Calculations on interstitial molecular O2 in amorphous In-Ga-Zn-O with In:Ga:Zn of 2:1:1 (site beside a cavity, triplet O2 when q = 0, metal-bonded through only one O, O–Zn bond length 2.49 Å) with DD-PBE0 (remark: a learned potential made the glass; not checked against measurements, and a related check on crystals missed; one site in one model; includes a lasting rearrangement of the glass) yield an effective correlation energy U of 0.10 eV.